Calculated properties

Cs2ReF6 (cesium hexafluororhenate(IV)) (P-3m1, no. 164), biaxially strained by +0.75% in the (0001) plane; r²SCAN; perpendicular strain ε_⊥ along the (0001) normal: -0.782 %
B2PAs (P3m1, no. 156), biaxially strained by -2.4% in the (0001) plane; PBEsol; perpendicular strain ε_⊥ along the (0001) normal: 0.372 %
In3GaSe4 (R3m, no. 160), biaxially strained by +2% in the (0001) plane; HSE06+D3; perpendicular strain ε_⊥ along the (0001) normal: -0.872 %
TiSnPtS6 (R3, no. 146), biaxially strained by +2% in the (0001) plane; HSE06+D3; perpendicular strain ε_⊥ along the (0001) normal: -1.954 %
In5GaAlP7 (R3m, no. 160), biaxially strained by -2.4% in the (0001) plane; r²SCAN; perpendicular strain ε_⊥ along the (0001) normal: 1.316 %
MoP (molybdenum phosphide) (P63/mmc, no. 194), biaxially strained by -1% in the (0001) plane; r²SCAN; perpendicular strain ε_⊥ along the (0001) normal: 0.695 %
Cd5Hg2Te7 (R3m, no. 160), biaxially strained by +1.5% in the (0001) plane; r²SCAN; perpendicular strain ε_⊥ along the (0001) normal: -1.191 %
Pb3SSe2 (P-3m1, no. 164), biaxially strained by -0.75% in the (0001) plane; r²SCAN; perpendicular strain ε_⊥ along the (0001) normal: 0.774 %